ordered PtS0.5Se0.5 [P-6m2] by GGA-PBE → lowest ω_opt(Γ) (< 0 if imaginary) 39.46 cm-1
W2CSi [R-3m] by PET-OMAD-S (machine-learned potential) → lowest ω_opt(Γ) (< 0 if imaginary) 92.80 cm-1
ordered Ga0.5Al0.5N [R3m] by r²SCAN → lowest ω_opt(Γ) (< 0 if imaginary) 186.5 cm-1
lithium chromium titanate (LiCrTiO4) [Imma] by MACE-MPA-0 (machine-learned potential) → lowest ω_opt(Γ) (< 0 if imaginary) -93.20 cm-1